Simulation summary

MgTa2C in P63/mmc by r2SCAN-L -> E_f -0.34 eV/atom
triclinic Hg₂SnGeAsP₃ in P1 by vdW-DF-cx (remark: doubtful: it includes the strain energy of another functional's geometry) -> E_f 0.06 eV/atom
monoclinic Ba₄Mg₂Sb₃As in Cm by mBEEF -> E_f -1.11 eV/atom
orthorhombic TiW₂C₂ in Immm by GAM -> E_f 0.12 eV/atom
monoclinic Nb₃Mo₂WB₆ in C2 by rev-vdW-DF2 (remark: doubtful: it includes the strain energy of another functional's geometry) -> E_f -0.65 eV/atom
tetragonal Fe₂Mn₅CoAl₄ in I4mm by BLYP (remark: doubtful: it includes the strain energy of another functional's geometry) -> E_f -0.16 eV/atom
calcite calcium carbonate by r2SCAN meta-GGA -> E_f -2.46 eV/atom [measured: formation enthalpy = -1207 kJ/mol, or -2.502 eV/atom (trigonal)]
monoclinic Hf₂ZrS₅Se in Cm by HSE06+D3(BJ) -> E_f -1.82 eV/atom
orthorhombic scandium orthotantalate in Pnc2 by RPA@r2SCAN -> E_f -3.43 eV/atom
InGa5As6 in Pmm2 by DFT-LDA (remark: doubtful: it includes the strain energy of another functional's geometry) -> E_f -0.30 eV/atom
cubic ScCuZnAl in F4̄3m by PET-OMAD-S (machine-learned potential) -> E_f -0.39 eV/atom
defect chalcopyrite zinc indium selenide by DFT-LDA -> E_f -0.55 eV/atom
monoclinic Be₂ZnCdS₄ in Pc by HSE06 hybrid DFT -> E_f -1.01 eV/atom
Y2ScAlS6 in R3 by DFT (PBEsol) -> E_f -1.79 eV/atom
orthorhombic TaNbV₂N₄ in Pmm2 by DFT-LDA -> E_f -1.51 eV/atom
tetragonal ZrZn₂Ga in P4/mmm by DFT (PBEsol) -> E_f -0.46 eV/atom